First-principles data

Within DFT-HSE06, neutral C in an interstitial position (Cᵢ) in Cd3 Zr1 (Pm3̄m) (32-atom cell, Cd-rich) (remark: doubtful: it includes the strain energy of another functional's geometry) is found to have an E_form of 0.28 eV.

A neutral H-site vacancy (VH) in Br2 H1 Y1 (R3m) (28-atom cell, from the pure elements) was studied in SCAN+rVV10, where its E_form equals 1.19 eV.

Within PET-MAD-S 1.6 (machine-learned potential), a neutral K vacancy in K2HfTaO6 (Fm-3m) (40-atom cell, from the pure elements) is found to have an E_form of 5.22 eV.

Within rVV10, a neutral Mo-on-Te antisite (next to 3 Mo) in WMo3S4Te4 (Pmm2) (24-atom cell, from the pure elements) is found to have an E_form of 4.19 eV.

Neutral H in an interstitial position (Hᵢ) in Ac1 O1 P1 Zn1 (R3̄m) (32-atom cell, from the pure elements) was studied in DFT-r2SCAN, where its E_form equals 1.55 eV.

Within MACE-MPA-0 (machine-learned potential), a neutral Ag antisite on the Sc site (AgSc) in Ag1 La2 Sc1 (P4mm) (32-atom cell, from the pure elements) is found to have an E_form of 0.18 eV.

A neutral O-site vacancy (VO) in A-site-ordered perovskite LaFe₄Cu₃O₁₂ (40-atom cell, from the pure elements) was studied in DFT-PBEsol (remark: doubtful), where its E_form equals 2.80 eV.

A neutral Y vacancy (next to 5 As and 1 Sb) in Y4As3Sb (Cmmm) (32-atom cell, from the pure elements) was studied in optB88-vdW (remark: doubtful: it includes the strain energy of another functional's geometry), where its E_form equals 5.78 eV.

Within PET-OMAD-S (machine-learned potential), a neutral Ag-site vacancy (VAg) in Ag1 Ga7 (Fm3̄m) (32-atom cell, Ga-rich) is found to have an E_form of 0.37 eV.

A neutral Mo-site vacancy (VMo) (site 2 of 3) in C8 Cr1 Mo3 W4 (Amm2) (32-atom cell, from the pure elements) was studied in BLYP (remark: doubtful: it includes the strain energy of another functional's geometry), where its E_form equals 4.65 eV.

Within DFT (LDA), a neutral Al antisite on the Ti site (AlTi) in Al1 Cu3 Ti2 (P6₃/mmc) (36-atom cell, from the pure elements) (remark: doubtful: it includes the strain energy of another functional's geometry) is found to have an E_form of -0.30 eV.

Within DFT-PBEsol, a neutral La-site vacancy (VLa) (next to 6 B, 2 La and 12 Ni) in B1 Ga1 La1 Ni3 (P3̄1m) (36-atom cell, from the pure elements) is found to have an E_form of 1.74 eV.

Neutral H in an interstitial position (Hᵢ) in Mo5 Nb1 P7 Ta1 (P3m1) (42-atom cell, from the pure elements) was studied in r2SCAN-L (remark: doubtful: it includes the strain energy of another functional's geometry), where its E_form equals -0.02 eV.

Within DFT (LDA), a neutral Y antisite on the In site (YIn) in In2 Rh1 Y6 (P6̄2m) (27-atom cell, from the pure elements) (remark: doubtful: it includes the strain energy of another functional's geometry) is found to have an E_form of 1.20 eV.

Within DFT-r2SCAN, neutral interstitial S (Sᵢ) in Cd2 Hg1 S4 Zn1 (I4̄) (32-atom cell, from the pure elements) is found to have an E_form of 1.59 eV.

Within DFT-HSE06, a neutral Se vacancy (site 2 of 3) in Pb5SSe3Te (Cm) (30-atom cell, from the pure elements) (remark: doubtful: it includes the strain energy of another functional's geometry) is found to have an E_form of 2.46 eV.